RPBE-D3//r2SCAN+rVV10 predicts that Ta(NMe2)5 adsorbed on bare Cu2O(111) (coverage 0.81 per nm², intact) (remark: not checked against measurements) has an adsorption energy, negative when adsorption is favourable of -2.61 eV.
harmonic transition-state theory on optB88-vdW//rev-vdW-DF2 predicts that H$_2$O$_2$* dissociation to OOH* and H* on Ir(111) with 1.9 preadsorbed methylcyclopentadienyl groups per nm² (1.61 nm² cell) (remark: the same calculation in rev-vdW-DF2 missed its lab check on clean surfaces' barriers) has a decadic logarithm of the forward rate coefficient in s⁻¹ at 200 °C of 9.7, a decadic logarithm of the forward rate coefficient in s⁻¹ at 300 °C of 10.2 and a decadic logarithm of the forward rate coefficient in s⁻¹ at 400 °C of 10.5.
HSE06//r2SCAN+rVV10 predicts that the removal of one surface atom as SiCl4(g) on α-quartz SiO2(10-10) with 7.6 vicinal silanols per nm², after replacing 7.6 OH per nm² by Cl (1.31 nm² cell) (remark: not checked against measurements; an upper bound) has a removal energy at the easiest site found, with any ligands taken from the surface of 3.05 eV.
HSE06 ΔSCF on r2SCAN+rVV10 geometries gives a C atom (in CH3; bonded to 3 H, and to Ga of the surface) of reacted GaMe3 (split into C2H6Ga (on O) and CH3 (on Ga)) on bare (010) β-Ga$_2$O$_3$ (coverage 0.73 per nm²) (remark: its lab check passed, but had no case like this; the surface is metastable, as it has a lower form; other products may be lower) a C 1s binding energy (referenced to the vacuum level of the adsorbate-free surface, calibrated to one measured line) of 289.16 eV.
HSE06 on r2SCAN+rVV10 geometries predicts that HfO$_2$ in the antipolar Pbca structure, dual-substituted on the cation sublattice with 6.25% Y and 6.25% V (stress-free, one quasi-random Hf28Y2V2O64 cell) (remark: not checked against measurements) has a highest occupied state relative to that of the ferroelectric Pca2_1 phase (anion alignment) of -0.08 eV and a CBO with respect to the polar Pca21 phase, aligned at the anions of -0.09 eV.
harmonic transition-state theory on optB88-vdW//rev-vdW-DF2 gives the reaction Ti(CH3)2Cp2* → Ti(CH3)2(Cp)* + (Cp)* on Si-terminated C54-TiSi2(111) precovered with 8.8 Si per nm² (1.82 nm² cell) (remark: the same calculation in rev-vdW-DF2 missed its lab check on clean surfaces' barriers; a pose with a barely broken bond is lower; an adsorbed state may be short-lived; the search may have missed a lower arrangement of the layer; may be too fast, as any rise to the separated fragments isn't counted) a decadic logarithm of the forward rate coefficient in s⁻¹ at 200 °C of -1.2, a decadic logarithm of the forward rate coefficient in s⁻¹ at 300 °C of 1.1 and a decadic logarithm of the forward rate coefficient in s⁻¹ at 400 °C of 2.8.
r2SCAN+rVV10 predicts that the reaction Br* + H* → HBr(g) (recombinative desorption) at facing atoms of two dimer rows (Ge-Br and Ge-H) on 2×1-reconstructed Ge(001), otherwise H-terminated (2.56 nm² cell) (remark: this method missed its lab check on barriers; a spin crossing wasn't calculated; its electronic state is in doubt) has an activation energy of the reverse reaction starting from the adsorbed products of 0.00 eV and an energetic span of the reaction path, desorption included (largest rise from any state to a later one) of 2.58 eV.
PW6B95-D3(BJ)//ωB97X-D3(BJ) gives an intermediate of the gas-phase ligand exchange Ta(N(CH3)2)5 + SiH2Cl2 → TaH(N(CH3)2)4 + SiHCl2N(CH3)2 (singlet, with both the old and the new bonds) (remark: not checked against measurements) a relative enthalpy ΔH at 298 K (isolated reactants taken as zero) of -33.0 kJ/mol.
r2SCAN+rVV10 predicts that the reaction N-Zr(NEtMe)3* + NH3 + NH3 → N-Zr(NH2)(NEtMe)2* + HNEtMe + NH3 (co-reactant's ligand exchange; following N-H* + Zr(NEtMe)4 → N-Zr(NEtMe)3* + HNEtMe; the grafted Zr is bonded to one NH and one NH2 of the surface) on β-Si$_3$N$_4$(0001) terminated with 6.0 NH$_2$ and 6.0 NH groups per nm² (1.50 nm² cell) has a length of the newly formed Zr–N bond in the product of 2.06 angstrom.
r2SCAN predicts that As-doped ZnTe (F-43m, 5.6×10²⁰ cm⁻³, 3.12% of Te sites substituted) (periodic array of neutral dopants, at the undoped r2SCAN+rVV10 lattice, no spin-orbit coupling) (remark: the same calculation in HSE06 missed its lab check) has an upward shift of the absorption onset energy of 0.227 eV, a m*$_{opt}$ (holes) of 0.530 m0 and a bare free-carrier plasmon energy of 1.20 eV.
RPBE on r2SCAN geometries gives the recoil ejection of AlBr from the surface of (110)-oriented aluminum with 1.1 × 10¹⁴ bromine atoms/cm² added to its bare surface (kick along the outward normal to the group AlBr as a whole, which has 7 Al-Al bonds to the surface and whose Al lies 2.32 Å below the highest atom, 0.90 nm² cell at 0 K) (remark: the same calculation in r2SCAN missed its lab check on differences between elements' cohesive energies) an energy required to fully detach neutral AlBr without re-optimisation of either fragment of 1.82 eV.
RPBE on rescaled r2SCAN geometries gives S trapped at a vacancy of Mo in Mo2C (Pbcn) (S next to 4 Mo and 2 C, host C displaced off the lattice sites, including the vacancy's formation, S taken from S2 gas, removed Mo referred to the pure element) (remark: not checked against measurements) an energy of solution ΔE$_{sol}$ (ZPE not included) of 2.29 eV and a ZPE-corrected solution energy (ZPE from r2SCAN) of 2.32 eV.
LAK on r2SCAN geometries predicts that an O atom (neighbours In at 2.06 Å (which has 4 O), In at 2.12 Å (5 O), In at 2.15 Å (6 O); 2.56 Å from the defect) at an O vacancy with one H 2.3 Å away (charge 0; as H on metal; the missing O was bonded to 3 In; the metals nearest to the vacant site are In at 1.9 Å, In at 2.1 Å, In at 2.2 Å, In at 2.9 Å and In at 3.3 Å) in a-In-Zn-O (cation ratio In:Zn = 5:1) (remark: a learned potential made the glass; it may ionize in a larger cell; this form is never the stable one in HSE06) has a s-orbital spin population in the atom's PAW sphere of 0.008 electrons and a l = 1 projected spin population in the atom's PAW augmentation sphere of 0.083 electrons.
r2SCAN on HSE06 geometries gives C on N's site next to a vacancy of N in BN (F-43m) (charge +1, spin 1/2, about Cs symmetry, nucleus: B with 4 N at 1.55 to 1.60 Å, 2.41 Å from the atom with the most spin, mean of 2 alike) (remark: in a test radical the isotropic part was over 25% off the all-electron value) an isotropic component of the boron-11 hyperfine interaction of 6.11 MHz and an axial part b of the boron-11 hyperfine tensor (where A∥ = a + 2b) of 0.87 MHz.
r2SCAN on HSE06 geometries predicts that the complex formed by Ta substituting for Hf and Zr substituting for Hf in monoclinic HfO$_2$ (P2$_1$/c) (charge 0, spin 1/2, about C1 symmetry, nucleus: Hf with 7 O at 2.04 to 2.25 Å, 3.44 Å from the atom with the most spin) has a ∫(ρ↑ − ρ↓) dV over the atom's Voronoi cell of 0.010 electrons.
r2SCAN predicts that the complex formed by P substituting for Ge and Sb substituting for Si in zinc-blende SiGe (an ordered alloy, charge 0, atom: P with 3 Si at 2.26 to 2.27 Å, part of the defect) has a ground-state Bader charge of P of -1.49 e.